crystal & method & remark & k_edge per path for hopping along the step foot (T = 25 °C) [s⁻¹] & k_edge per path for hopping along the step foot (T = 100 °C) [s⁻¹] & k_edge per path for hopping along the step foot (T = 250 °C) [s⁻¹] & k_edge per path for hopping along the step foot (T = 400 °C) [s⁻¹] \\
\hline
isolated Co atom adsorbed at the B-type ledge of Cu(111) (triangular microfacet geometry) & transition-state theory on RPBE with r2SCAN+rVV10's prefactor & the same calculation in r2SCAN+rVV10 missed its lab check on barriers & 1.4e+07 & 1.6e+08 & 2.6e+09 & 1.2e+10 \\